Simulation summary

| formula | symmetry | case | functional | remark | result |
|---|---|---|---|---|---|
| rhombohedral MnO3Zr | R3c | - | DFT (r2SCAN) | - | largest local spin magnetic moment μ_spin 4.465 μB |
| B27-titanium monoboride | - | Ga_B center, 6.25% Ga doping | hybrid DFT (HSE06) | - | near-Fermi-level density of states (DOS, window half-width ≈ 0.4 eV) 0.352 states/eV per atom |
| TiV5 | - | (110) surface slab, ≈14-Å-thick layer, film plane {211} in the underlying cubic frame, outermost V exchanged for Cr | DFT-LDA | - | near-Fermi-level density of states (DOS, window half-width ≈ 0.2 eV) 1.499 states/eV per atom |
| monoclinic AgAs2Au2K3 | C2/m | - | sX-LDA | - | mh* (harmonic average over directions) 0.663 m0 |
| trirutile-type Bi2MgO6 | - | Na_Bi center, 1 out of 8 | DFT (r2SCAN) | doubtful | substitution energy E_sub 6.20 eV |
| monoclinic KLa2O6Ta | C2/m | F_O center (site 1 of 4), 1 out of 24 | hybrid DFT (HSE06) | - | unit-cell parameter a 12.76 Å; length of lattice vector b 5.794 Å; c-axis lattice parameter 8.884 Å; ⟨dNN⟩ (dopant site, 4-fold coordination) 2.529 Å; relative change in volume per atom -0.007 % |
| tetragonal AlCoCu6 | P4/mmm | V_Al^0 center, 32-atom supercell, elemental reference states | DFT (PBEsol) | - | defect formation enthalpy ΔHf 2.01 eV |
| Ru2CuZn9 | P4/mmm | neutral Ru-on-Zn antisite (site 4 of 4), 48-atom cell, from the pure elements | DFT (PBEsol) | - | defect formation enthalpy ΔHf 0.74 eV |
| FeCu4Pd4 | I4/mmm | - | DFT (r2SCAN) | - | formation enthalpy -0.11 eV/atom |
| ZrAu | P4/nmm | - | DFT (PBEsol) | - | formation enthalpy -0.58 eV/atom |
| tetragonal MnTaTi2 | P4/mmm | (110) surface, thickness t = 8.4 Å | optB88-vdW | - | near-Fermi-level density of states (DOS, window half-width ≈ 0.2 eV) 0.997 states/eV per atom |
| monoclinic MgPb6S7 | C2/m | - | hybrid DFT (HSE06) | - | computed direct band gap 1.357 eV |
| tetragonal Al4Li3Mg | P-4m2 | Zn_Li center (14-fold site), 1 out of 12 | DFT (PBEsol) | - | substitution energy E_sub 0.26 eV |
| Pt3Cu5 | R-3m | neutral Pt-on-Cu antisite (site 1 of 3), 32-atom cell | DFT (PBEsol) | - | near-Fermi-level density of states (DOS, window half-width ≈ 0.4 eV) 0.540 states/eV per atom |
| two-layer pseudowollastonite (monocalcium silicate) | C2/c | Ba_Ca center (site 2 of 2), 1 out of 6 | hybrid DFT (HSE06) | - | computed largest energy gap near the Fermi level 6.449 eV; computed electronic gap between occupied and empty levels 6.449 eV |
| SrRuRhP2 | I-4m2 | - | hybrid DFT (HSE06) | - | near-Fermi-level density of states (DOS, window half-width ≈ 0.2 eV) 0.251 states/eV per atom |